Computed values

monoclinic WPt<sub>2</sub>S<sub>6</sub> (space group C2/m) | r2SCAN+rVV10 | volumetric mass density: 7.148 g/cc | ⟨d<sub>NN</sub>⟩: 2.392 Å | cell parameter a: 11.49 Å | b-axis lattice constant: 3.462 Å | c lattice constant: 9.877 Å | interaxial angle β in the conventional cell: 115.0 deg